Simulation summary

Crystal	Space group	System	Functional	Remark	Result
Ta₂O₅ (tantalum(V) oxide)	#12	electrons	r2SCAN+SOC	-	Seebeck coefficient at 600 K and a carrier concentration of 1e+18 cm⁻³ -585 μV/K; Seebeck coefficient at 600 K and a carrier concentration of 1e+19 cm⁻³ -389 μV/K; Seebeck coefficient at 600 K and a carrier concentration of 1e+20 cm⁻³ -214 μV/K; Seebeck coefficient at 600 K and a carrier concentration of 1e+21 cm⁻³ -97 μV/K
half-Heusler IrTiAs	-	electrons	HSE06+SOC	-	Seebeck coefficient at 600 K and a carrier concentration of 1e+18 cm⁻³ -513 μV/K; Seebeck coefficient at 600 K and a carrier concentration of 1e+19 cm⁻³ -328 μV/K; Seebeck coefficient at 600 K and a carrier concentration of 1e+20 cm⁻³ -214 μV/K; Seebeck coefficient at 600 K and a carrier concentration of 1e+21 cm⁻³ -144 μV/K
CaP₇	#14	electrons	r2SCAN+SOC	The undoped crystal's own electrons and holes change the coefficient by 10 μV/K or more up to 10¹⁸ per cm³ at 900 K, and the second set's often at heavier doping and lower temperature too. Those values hang on the gap, and on giving electrons and holes the same relaxation time. r2SCAN usually makes a gap too narrow. HSE06 gives these bands a gap of 1.62 eV	Seebeck coefficient at 600 K and a carrier concentration of 1e+18 cm⁻³ -610 μV/K; Seebeck coefficient at 600 K and a carrier concentration of 1e+19 cm⁻³ -413 μV/K; Seebeck coefficient at 600 K and a carrier concentration of 1e+20 cm⁻³ -225 μV/K; Seebeck coefficient at 600 K and a carrier concentration of 1e+21 cm⁻³ -85 μV/K
CsTa(PO4)2	C2/m	electrons	HSE06+SOC	-	Seebeck coefficient at 600 K and a carrier concentration of 1e+18 cm⁻³ -668 μV/K; Seebeck coefficient at 600 K and a carrier concentration of 1e+19 cm⁻³ -470 μV/K; Seebeck coefficient at 600 K and a carrier concentration of 1e+20 cm⁻³ -275 μV/K; Seebeck coefficient at 600 K and a carrier concentration of 1e+21 cm⁻³ -112 μV/K
SnCdCu₂TeSe₃	#8	holes	r2SCAN+SOC	The undoped crystal's own electrons and holes change the coefficient by 10 μV/K or more up to 10¹⁹ per cm³ at 300 K, up to 10²⁰ at 600 K and up to 10²⁰ at 900 K, and the second set's often at heavier doping and lower temperature too. Those values, of which some even have their sign reversed, hang on the gap, and on giving electrons and holes the same relaxation time. r2SCAN usually makes a gap too narrow. HSE06 gives these bands a gap of 0.53 eV	Seebeck coefficient at 600 K and a carrier concentration of 1e+18 cm⁻³ -68 μV/K; Seebeck coefficient at 600 K and a carrier concentration of 1e+19 cm⁻³ 29 μV/K; Seebeck coefficient at 600 K and a carrier concentration of 1e+20 cm⁻³ 207 μV/K; Seebeck coefficient at 600 K and a carrier concentration of 1e+21 cm⁻³ 105 μV/K
wadsleyite (dimagnesium silicate)	#74	electrons	HSE06+SOC	-	Seebeck coefficient at 600 K and a carrier concentration of 1e+18 cm⁻³ -465 μV/K; Seebeck coefficient at 600 K and a carrier concentration of 1e+19 cm⁻³ -271 μV/K; Seebeck coefficient at 600 K and a carrier concentration of 1e+20 cm⁻³ -104 μV/K
WYN₃	#11	holes	r2SCAN+SOC	-	Seebeck coefficient at 600 K and a carrier concentration of 1e+18 cm⁻³ 732 μV/K; Seebeck coefficient at 600 K and a carrier concentration of 1e+19 cm⁻³ 534 μV/K; Seebeck coefficient at 600 K and a carrier concentration of 1e+20 cm⁻³ 337 μV/K; Seebeck coefficient at 600 K and a carrier concentration of 1e+21 cm⁻³ 149 μV/K
BaThBr6	Pmma	electrons	HSE06+SOC	-	Seebeck coefficient at 600 K and a carrier concentration of 1e+18 cm⁻³ -668 μV/K; Seebeck coefficient at 600 K and a carrier concentration of 1e+19 cm⁻³ -470 μV/K; Seebeck coefficient at 600 K and a carrier concentration of 1e+20 cm⁻³ -274 μV/K; Seebeck coefficient at 600 K and a carrier concentration of 1e+21 cm⁻³ -97 μV/K
CaBaSi	#62	electrons	r2SCAN+SOC	The undoped crystal's own electrons and holes change the coefficient by 10 μV/K or more up to 10¹⁸ per cm³ at 600 K and up to 10¹⁹ at 900 K, and the second set's often at heavier doping and lower temperature too. Those values hang on the gap, and on giving electrons and holes the same relaxation time. r2SCAN usually makes a gap too narrow. HSE06 gives these bands a gap of 0.68 eV	Seebeck coefficient at 600 K and a carrier concentration of 1e+18 cm⁻³ -339 μV/K; Seebeck coefficient at 600 K and a carrier concentration of 1e+19 cm⁻³ -272 μV/K; Seebeck coefficient at 600 K and a carrier concentration of 1e+20 cm⁻³ -124 μV/K; Seebeck coefficient at 600 K and a carrier concentration of 1e+21 cm⁻³ -61 μV/K
Al₄Ga₂O₉	#165	holes	HSE06+SOC	-	Seebeck coefficient at 600 K and a carrier concentration of 1e+18 cm⁻³ 809 μV/K; Seebeck coefficient at 600 K and a carrier concentration of 1e+19 cm⁻³ 611 μV/K; Seebeck coefficient at 600 K and a carrier concentration of 1e+20 cm⁻³ 413 μV/K; Seebeck coefficient at 600 K and a carrier concentration of 1e+21 cm⁻³ 218 μV/K
Ag₂GeS₃	#36	holes	r2SCAN+SOC	The undoped crystal's own electrons and holes change the coefficient by 10 μV/K or more up to 10¹⁸ per cm³ at 900 K, and the second set's often at heavier doping and lower temperature too. Those values hang on the gap, and on giving electrons and holes the same relaxation time. r2SCAN usually makes a gap too narrow. HSE06 gives these bands a gap of 1.62 eV	Seebeck coefficient at 600 K and a carrier concentration of 1e+18 cm⁻³ 651 μV/K; Seebeck coefficient at 600 K and a carrier concentration of 1e+19 cm⁻³ 453 μV/K; Seebeck coefficient at 600 K and a carrier concentration of 1e+20 cm⁻³ 260 μV/K; Seebeck coefficient at 600 K and a carrier concentration of 1e+21 cm⁻³ 109 μV/K
BiTeSe	#12	holes	HSE06+SOC	-	Seebeck coefficient at 600 K and a carrier concentration of 1e+18 cm⁻³ 49 μV/K; Seebeck coefficient at 600 K and a carrier concentration of 1e+19 cm⁻³ 150 μV/K; Seebeck coefficient at 600 K and a carrier concentration of 1e+20 cm⁻³ 205 μV/K; Seebeck coefficient at 600 K and a carrier concentration of 1e+21 cm⁻³ 89 μV/K
Ca2W3O8	Cm	holes	HSE06+SOC	-	Seebeck coefficient at 600 K and a carrier concentration of 1e+18 cm⁻³ 758 μV/K; Seebeck coefficient at 600 K and a carrier concentration of 1e+19 cm⁻³ 560 μV/K; Seebeck coefficient at 600 K and a carrier concentration of 1e+20 cm⁻³ 361 μV/K; Seebeck coefficient at 600 K and a carrier concentration of 1e+21 cm⁻³ 161 μV/K
CdCu₂GeSe₂S₂	#5	holes	r2SCAN+SOC	The undoped crystal's own electrons and holes change the coefficient by 10 μV/K or more up to 10¹⁸ per cm³ at 600 K and up to 10¹⁹ at 900 K, and the second set's often at heavier doping and lower temperature too. Those values, of which some even have their sign reversed, hang on the gap, and on giving electrons and holes the same relaxation time. r2SCAN usually makes a gap too narrow. HSE06 gives these bands a gap of 1.18 eV	Seebeck coefficient at 600 K and a carrier concentration of 1e+18 cm⁻³ 271 μV/K; Seebeck coefficient at 600 K and a carrier concentration of 1e+19 cm⁻³ 479 μV/K; Seebeck coefficient at 600 K and a carrier concentration of 1e+20 cm⁻³ 294 μV/K; Seebeck coefficient at 600 K and a carrier concentration of 1e+21 cm⁻³ 129 μV/K
FeTa2S6	Cm	electrons	r2SCAN+SOC	The undoped crystal's own electrons and holes change the coefficient by 10 μV/K or more up to 10¹⁸ per cm³ at 900 K, and the second set's often at heavier doping and lower temperature too. Those values hang on the gap, and on giving electrons and holes the same relaxation time. r2SCAN usually makes a gap too narrow. HSE06 gives these bands a gap of 1.79 eV	Seebeck coefficient at 600 K and a carrier concentration of 1e+18 cm⁻³ -820 μV/K; Seebeck coefficient at 600 K and a carrier concentration of 1e+19 cm⁻³ -622 μV/K; Seebeck coefficient at 600 K and a carrier concentration of 1e+20 cm⁻³ -424 μV/K; Seebeck coefficient at 600 K and a carrier concentration of 1e+21 cm⁻³ -231 μV/K
AgGeF5	C2/c	holes	HSE06+SOC	The holes are so heavy that they may hop rather than move in bands, which the calculation assumes	Seebeck coefficient at 600 K and a carrier concentration of 1e+18 cm⁻³ 884 μV/K; Seebeck coefficient at 600 K and a carrier concentration of 1e+19 cm⁻³ 686 μV/K; Seebeck coefficient at 600 K and a carrier concentration of 1e+20 cm⁻³ 487 μV/K; Seebeck coefficient at 600 K and a carrier concentration of 1e+21 cm⁻³ 287 μV/K
Na(C₂H₅O₂N)(NO₃) (glycine sodium nitrate)	#9	electrons	r2SCAN+SOC	The electrons are so heavy that they may hop rather than move in bands, which the calculation assumes	Seebeck coefficient at 600 K and a carrier concentration of 1e+18 cm⁻³ -753 μV/K; Seebeck coefficient at 600 K and a carrier concentration of 1e+19 cm⁻³ -555 μV/K; Seebeck coefficient at 600 K and a carrier concentration of 1e+20 cm⁻³ -356 μV/K; Seebeck coefficient at 600 K and a carrier concentration of 1e+21 cm⁻³ -158 μV/K
TbP	Fm-3m	holes	DFT-HSE06	-	Seebeck coefficient at 600 K and a carrier concentration of 1e+18 cm⁻³ -9 μV/K; Seebeck coefficient at 600 K and a carrier concentration of 1e+19 cm⁻³ -9 μV/K; Seebeck coefficient at 600 K and a carrier concentration of 1e+20 cm⁻³ -6 μV/K; Seebeck coefficient at 600 K and a carrier concentration of 1e+21 cm⁻³ 30 μV/K
Bi₂Pd₂HfMg	#122	electrons	HSE06+SOC	-	Seebeck coefficient at 600 K and a carrier concentration of 1e+18 cm⁻³ 32 μV/K; Seebeck coefficient at 600 K and a carrier concentration of 1e+19 cm⁻³ 11 μV/K; Seebeck coefficient at 600 K and a carrier concentration of 1e+20 cm⁻³ -113 μV/K; Seebeck coefficient at 600 K and a carrier concentration of 1e+21 cm⁻³ -92 μV/K
RhNa₃H₆	#62	holes	r2SCAN+SOC	The holes are so heavy that they may hop rather than move in bands, which the calculation assumes	Seebeck coefficient at 600 K and a carrier concentration of 1e+18 cm⁻³ 854 μV/K; Seebeck coefficient at 600 K and a carrier concentration of 1e+19 cm⁻³ 657 μV/K; Seebeck coefficient at 600 K and a carrier concentration of 1e+20 cm⁻³ 458 μV/K; Seebeck coefficient at 600 K and a carrier concentration of 1e+21 cm⁻³ 258 μV/K
CaRbAs	#129	electrons	HSE06+SOC	-	Seebeck coefficient at 600 K and a carrier concentration of 1e+18 cm⁻³ -401 μV/K; Seebeck coefficient at 600 K and a carrier concentration of 1e+19 cm⁻³ -211 μV/K; Seebeck coefficient at 600 K and a carrier concentration of 1e+20 cm⁻³ -70 μV/K
kesterite CZGSe	-	holes	HSE06+SOC	-	Seebeck coefficient at 600 K and a carrier concentration of 1e+18 cm⁻³ 603 μV/K; Seebeck coefficient at 600 K and a carrier concentration of 1e+19 cm⁻³ 407 μV/K; Seebeck coefficient at 600 K and a carrier concentration of 1e+20 cm⁻³ 227 μV/K; Seebeck coefficient at 600 K and a carrier concentration of 1e+21 cm⁻³ 100 μV/K
In₄Ba₃O₉	#155	holes	HSE06+SOC	-	Seebeck coefficient at 600 K and a carrier concentration of 1e+18 cm⁻³ 807 μV/K; Seebeck coefficient at 600 K and a carrier concentration of 1e+19 cm⁻³ 608 μV/K; Seebeck coefficient at 600 K and a carrier concentration of 1e+20 cm⁻³ 410 μV/K; Seebeck coefficient at 600 K and a carrier concentration of 1e+21 cm⁻³ 209 μV/K
ilmenite LN	-	electrons	HSE06+SOC	-	Seebeck coefficient at 600 K and a carrier concentration of 1e+18 cm⁻³ -843 μV/K; Seebeck coefficient at 600 K and a carrier concentration of 1e+19 cm⁻³ -645 μV/K; Seebeck coefficient at 600 K and a carrier concentration of 1e+20 cm⁻³ -446 μV/K; Seebeck coefficient at 600 K and a carrier concentration of 1e+21 cm⁻³ -247 μV/K
InO(OH) (indium oxide hydroxide)	#31	electrons	HSE06+SOC	-	Seebeck coefficient at 600 K and a carrier concentration of 1e+18 cm⁻³ -418 μV/K; Seebeck coefficient at 600 K and a carrier concentration of 1e+19 cm⁻³ -227 μV/K; Seebeck coefficient at 600 K and a carrier concentration of 1e+20 cm⁻³ -77 μV/K
stannite copper cadmium tin selenide	#121	holes	r2SCAN+SOC	The undoped crystal's own electrons and holes change the coefficient by 10 μV/K or more up to 10¹⁹ per cm³ at 300 K, up to 10²⁰ at 600 K and up to 10²⁰ at 900 K, and the second set's often at heavier doping and lower temperature too. Those values, of which some even have their sign reversed, hang on the gap, and on giving electrons and holes the same relaxation time. r2SCAN can close a real gap	Seebeck coefficient at 600 K and a carrier concentration of 1e+18 cm⁻³ -46 μV/K; Seebeck coefficient at 600 K and a carrier concentration of 1e+19 cm⁻³ 23 μV/K; Seebeck coefficient at 600 K and a carrier concentration of 1e+20 cm⁻³ 231 μV/K; Seebeck coefficient at 600 K and a carrier concentration of 1e+21 cm⁻³ 115 μV/K
GaY₃C	#221	electrons	HSE06+SOC	-	Seebeck coefficient at 600 K and a carrier concentration of 1e+18 cm⁻³ -25 μV/K; Seebeck coefficient at 600 K and a carrier concentration of 1e+19 cm⁻³ -28 μV/K; Seebeck coefficient at 600 K and a carrier concentration of 1e+20 cm⁻³ -49 μV/K; Seebeck coefficient at 600 K and a carrier concentration of 1e+21 cm⁻³ -59 μV/K
YSrSi₄N₇	#186	holes	r2SCAN+SOC	-	Seebeck coefficient at 600 K and a carrier concentration of 1e+18 cm⁻³ 749 μV/K; Seebeck coefficient at 600 K and a carrier concentration of 1e+19 cm⁻³ 551 μV/K; Seebeck coefficient at 600 K and a carrier concentration of 1e+20 cm⁻³ 353 μV/K; Seebeck coefficient at 600 K and a carrier concentration of 1e+21 cm⁻³ 156 μV/K
Zr2Ni2GaBi	I-42d	electrons	HSE06+SOC	-	Seebeck coefficient at 600 K and a carrier concentration of 1e+18 cm⁻³ -518 μV/K; Seebeck coefficient at 600 K and a carrier concentration of 1e+19 cm⁻³ -416 μV/K; Seebeck coefficient at 600 K and a carrier concentration of 1e+20 cm⁻³ -229 μV/K; Seebeck coefficient at 600 K and a carrier concentration of 1e+21 cm⁻³ -76 μV/K
Na₄B₂O₅	#15	holes	HSE06+SOC	The holes are so heavy that they may hop rather than move in bands, which the calculation assumes	Seebeck coefficient at 600 K and a carrier concentration of 1e+18 cm⁻³ 864 μV/K; Seebeck coefficient at 600 K and a carrier concentration of 1e+19 cm⁻³ 666 μV/K; Seebeck coefficient at 600 K and a carrier concentration of 1e+20 cm⁻³ 467 μV/K; Seebeck coefficient at 600 K and a carrier concentration of 1e+21 cm⁻³ 266 μV/K
Cd₂HgMgSe₄	#121	holes	r2SCAN+SOC	The undoped crystal's own electrons and holes change the coefficient by 10 μV/K or more up to 10¹⁸ per cm³ at 900 K, and the second set's often at heavier doping and lower temperature too. Those values hang on the gap, and on giving electrons and holes the same relaxation time. r2SCAN usually makes a gap too narrow. HSE06 gives these bands a gap of 1.50 eV	Seebeck coefficient at 600 K and a carrier concentration of 1e+18 cm⁻³ 633 μV/K; Seebeck coefficient at 600 K and a carrier concentration of 1e+19 cm⁻³ 435 μV/K; Seebeck coefficient at 600 K and a carrier concentration of 1e+20 cm⁻³ 246 μV/K; Seebeck coefficient at 600 K and a carrier concentration of 1e+21 cm⁻³ 105 μV/K
Ca5P8	C2/m	holes	r2SCAN+SOC	-	Seebeck coefficient at 600 K and a carrier concentration of 1e+18 cm⁻³ 642 μV/K; Seebeck coefficient at 600 K and a carrier concentration of 1e+19 cm⁻³ 444 μV/K; Seebeck coefficient at 600 K and a carrier concentration of 1e+20 cm⁻³ 252 μV/K; Seebeck coefficient at 600 K and a carrier concentration of 1e+21 cm⁻³ 99 μV/K